Within HSE06-D3//r²SCAN+rVV10, GaMe3 adsorbed on bare α-quartz SiO2(0001), closed by siloxane bridges (coverage 0.70 per nm², intact) (remark: not checked against measurements) is found to have an adsorption energy, defined as E(adsorbate/surface) − E(surface) − E(free adsorbate) of -0.56 eV.
AlMe2Cl adsorbed on Si(111), with one H on each top Si atom (coverage 0.87 per nm², intact) was studied in HSE06-D3//r²SCAN+rVV10 (remark: not checked against measurements; counts from the monomer, though the vapour can be largely dimers), where its adsorption energy, defined as E(adsorbate/surface) − E(surface) − E(free adsorbate) equals -0.61 eV.